First-principles data

We ran PBEsol on r2SCAN geometries on the model's 2 Ta atoms bonded to five N, two Ta and one O in the electrode in a stack of TaN–monoclinic HfO2–TaN junction with all three layers (001)-oriented (remark: atoms' shifts narrowly missed their lab check; one small model of the interface; the stack has a lower, rebuilt form) and found that its mean initial-state Ta 4f BE shift vs. the mean BE inside the electrode is 0.15 eV, its lowest Ta 4f binding energy shift in the initial-state approximation, relative to the average binding energy in the electrode interior is 0.01 eV and its highest initial-state Ta 4f chemical shift referenced to the mean peak position inside the electrode is 0.29 eV. We ran PBEsol on r2SCAN geometries on the model's 9 Ta atoms bonded to six N and one Ta in the electrode in a stack of TaN(001)/amorphous Al2O3/TaN(001) with an excess of 4.8 O atoms nm⁻² (remark: atoms' shifts narrowly missed their lab check; one small model of the interface; the stack has a lower, rebuilt form) and found that its mean initial-state Ta 4f BE shift vs. the mean BE inside the electrode is -0.24 eV, its lowest Ta 4f binding energy shift in the initial-state approximation, relative to the average binding energy in the electrode interior is -0.41 eV and its highest initial-state Ta 4f chemical shift referenced to the mean peak position inside the electrode is -0.04 eV. We ran PBEsol on r2SCAN geometries on the model's 29 Ta atoms bonded to six N in the electrode in a stack of amorphous SiO2 between TaN(001) electrodes with 4.0 more O per nm² (remark: atoms' shifts narrowly missed their lab check; one small model of the interface) and found that its mean initial-state Ta 4f BE shift vs. the mean BE inside the electrode is -0.09 eV, its lowest Ta 4f binding energy shift in the initial-state approximation, relative to the average binding energy in the electrode interior is -0.31 eV and its highest initial-state Ta 4f chemical shift referenced to the mean peak position inside the electrode is 0.28 eV.